With BEEF-vdW, we obtain for BaBe<sub>2</sub>Se<sub>3</sub> (space group Cmcm, #63) (compare: mixture) an E<sub>f</sub> (BEEF-vdW) of -1.193 eV per atom, a formation energy uncertainty from the BEEF-vdW ensemble of 0.135 eV per atom, a spread of ΔE = E − E(competing-phase mixture) of 34 meV/atom and a proportion of ensemble members predicting it to be more stable than the competing-phase mixture of 11 %.

With BEEF-vdW, we obtain for CaRhSi (space group P4/nmm, #129) (compare: mixture) an E<sub>f</sub> (BEEF-vdW) of -0.796 eV per atom, a formation energy uncertainty from the BEEF-vdW ensemble of 0.078 eV per atom, a spread of ΔE = E − E(competing-phase mixture) of 30 meV/atom and a proportion of ensemble members predicting it to be more stable than the competing-phase mixture of 32 %.

Calculations on PtGe<sub>2</sub> (space group Pnnm, #58) (compare: mixture) with BEEF-vdW yield an E<sub>f</sub> (BEEF-vdW) of -0.275 eV per atom, a formation energy uncertainty from the BEEF-vdW ensemble of 0.115 eV per atom, a spread of ΔE = E − E(competing-phase mixture) of 30 meV/atom and a proportion of ensemble members predicting it to be more stable than the competing-phase mixture of 25 %.

With BEEF-vdW, we obtain for Rh<sub>7</sub>Ga<sub>8</sub> (space group Pm-3m, #221) (compare: mixture) an E<sub>f</sub> (BEEF-vdW) of -0.601 eV per atom, a formation energy uncertainty from the BEEF-vdW ensemble of 0.115 eV per atom, a spread of ΔE = E − E(competing-phase mixture) of 12 meV/atom and a proportion of ensemble members predicting it to be more stable than the competing-phase mixture of 1 %.

With BEEF-vdW, we obtain for cubic antiperovskite Ca3AuN (compare: mixture) an E<sub>f</sub> (BEEF-vdW) of -0.785 eV per atom, a formation energy uncertainty from the BEEF-vdW ensemble of 0.240 eV per atom, a spread of ΔE = E − E(competing-phase mixture) of 22 meV/atom and a proportion of ensemble members predicting it to be more stable than the competing-phase mixture of 37 %.

With BEEF-vdW, we obtain for PbTi<sub>2</sub>SnO<sub>6</sub> (space group P-1, #2) (compare: mixture) an E<sub>f</sub> (BEEF-vdW) of -2.350 eV per atom, a formation energy uncertainty from the BEEF-vdW ensemble of 0.232 eV per atom, a spread of ΔE = E − E(competing-phase mixture) of 31 meV/atom and a proportion of ensemble members predicting it to be more stable than the competing-phase mixture of 92 %.